Compound, Symmetry, System, Method, Remark, Result
AlGaPSb, Pm, -, vdW-DF2, -, longitudinal sound speed in the polycrystalline material 4.869 km/s; polycrystalline transverse sound velocity 2.911 km/s; elastic Debye temperature θD 320.2 K
Hf5Ru4Co, P4/mmm, "(110) surface plane, 6.8 Å film", r²SCAN, -, surface energy γ 2.42 J m-2
Ni3TeO6-type Mn2FeWO6, -, "Cu_i^{0} defect, 40-atom cell", HSE, -, net magnetic moment of the simulation cell (spin only) 15 μ_B; largest local spin magnetic moment μ_spin 4.289 μ_B
InMnF3, Ama2, "(010) surface, 13.5 Å film", r²SCAN, not the ground state, ionization potential 4.81 eV
HfGe2, -, "thin (100)-oriented layer, about 8 Å thick", optB88-vdW, -, calculated bandgap 0.00 eV
Ni3CuAl2, P4/mmm, "Ni_Cu^{0} defect, 24-atom cell, from the pure elements", LDA, doubtful: it includes the strain energy of another functional's geometry, E_form 0.16 eV
TaSn3S8, P-3m1, "V_Sn^{0} defect (site 2 of 2), 36-atom cell", r²SCAN, -, density of states N(E) averaged over approximately EF ± 0.4 eV 0.488 states/eV per atom
ScCr2Ga4, I4/mmm, "(101) surface plane, 7.8 Å film", r2SCAN+rVV10, -, density of states N(E) averaged over approximately EF ± 0.2 eV 0.568 states/eV per atom; spin polarisation in the vicinity of the Fermi level 6.08 %